Simulation summary

## ZrHfSi2O8 (space group I-4, no. 82), in the HfZrGe2O8 lattice
HSE06 results
theoretical bandgap energy: 5.68 eV

## CsCl-type cesium bromide (space group Pm-3m, no. 221), biaxially strained by +1.2% in the (110) plane
GW (G0W0@PBE) results
theoretical bandgap energy: 6.84 eV
experiment: unstrained CsBr (Pm-3m): band gap 7.3 eV

## AlGaSc2O6 (space group R3, no. 146), biaxially strained by +3% in the (0001) plane
HSEsol results
theoretical bandgap energy: 5.93 eV

## TiHfGe2Si2 (space group F222, no. 22), biaxially strained by +2.4% in the (001) plane
r2SCAN results
theoretical bandgap energy: 0.00 eV

## Mg2AsI (space group P3m1)
PBEsol results
theoretical bandgap energy: 1.57 eV

## TlGa2P3 (space group I-4m2)
LDA results
theoretical bandgap energy: 0.51 eV

## PbC2O4 (lead oxalate) (space group P-1, no. 2)
vdW-DF-cx results
theoretical bandgap energy: 2.69 eV

## Zn2Cd3S3Se2 (space group Cm, no. 8), shear strain of +3.38% between the [001] and [010] directions
r2SCAN+D4 results
theoretical bandgap energy: 1.54 eV

## Sn2ZrS6, sheet, on the lattice of Sn2GeS6
PBE results
theoretical bandgap energy: 0.88 eV

## ReWO6 (space group Pmma, no. 51), +1% uniaxial strain parallel to [100]
PBEsol results
theoretical bandgap energy: 0.00 eV

## WNbSe4 (space group Cm, no. 8)
LDA results
theoretical bandgap energy: 0.00 eV

## ZrSi2N4 (space group Pm, no. 6)
HSE06@PBE results
theoretical bandgap energy: 3.38 eV

## Sr3CaSe4 (space group Cmmm), -2.4% biaxial strain in the (001) plane, other dimensions held
PBEsol results
theoretical bandgap energy: 1.94 eV

## SnHfZn2O6 (space group R3, no. 146), under 4 GPa
GLLB-SC results
theoretical bandgap energy: 5.11 eV

## Ta2NbVO10 (space group Pmm2)
PBEsol results
theoretical bandgap energy: 0.90 eV

## ZnMgSe2 (space group Cm, no. 8), -2.4% uniaxial strain parallel to [001]
PBE results
theoretical bandgap energy: 1.78 eV

## GeHfO4 (space group Cmmm, no. 65)
GW (G0W0@PBE) results
theoretical bandgap energy: 3.37 eV

## Au3RbPI (space group P3m1, no. 156), shear strain of +4.5% between the [11-20] and [0001] directions
SCAN results
theoretical bandgap energy: 0.21 eV

## Ga2InScSe6 (space group P-3m1, no. 164)
r2SCAN results
theoretical bandgap energy: 0.00 eV

## AlGaInAs3 (space group P3m1, no. 156), in the InGaAlP3 lattice
HSEsol results
theoretical bandgap energy: 1.48 eV

## Ag3LiCl4 (space group C2/m, no. 12), under biaxial strain of +3% in the (001) plane, other dimensions fixed
PBE results
theoretical bandgap energy: 1.43 eV

## CoFe (space group Cm), +0.8% uniaxial strain along [100]
LDA results
theoretical bandgap energy: 0.00 eV
experiment: unstrained CoFe (phase not stated): band gap 0 eV (metallic, no gap)

## Al3Ga5Se8 (space group P3m1, no. 156)
PBEsol+D3(BJ) results
theoretical bandgap energy: 0.99 eV

## CdB2HfO6 (space group R-3, no. 148), under biaxial strain of +2.4% in the (0001) plane, other dimensions fixed
optB88-vdW results
theoretical bandgap energy: 3.61 eV